Computed values

PbBi2MgO6 in R3
functional: r²SCAN
m_e* (∥ ab): 4.6 m₀
electron effective mass along [001]: 1.9 m₀

cobalt(IV) oxide (CoO2) in C2/m
functional: r2SCAN+U+rVV10
electron effective mass along [010]: 2.3 m₀
m_e* (4° from [100]): 3.7 m₀
electron effective mass at 4° from c*: 24 m₀